| Crystal | System | Theory | Remark | Hf 4f7/2 BE (vs. E$_{vac}$ of the adsorbate-free surface, one-point calibration to experiment) [eV] |
|---|---|---|---|---|
| hydroxylated (-111) face of monoclinic-phase HfO$_{2}$ bearing 2.3 terminal and 2.3 bridging OH groups per square nanometer | surface Hf atom (bonded to 6 O, and to Cl of the adsorbate; 2.0 Å below the adsorbate-free surface's top heavy atom; one of 3 alike) beside the adsorbed product of the step O-H* + WCl5 → O-WCl4* + HCl, coverage = 0.76/nm2 | HSE06 ΔSCF on r2SCAN+rVV10 geometries | its lab check passed, but had no case like this; its calibration, in a metal, may not carry over; the product may have lower forms; less sure for a transition metal in a compound | 21.62 |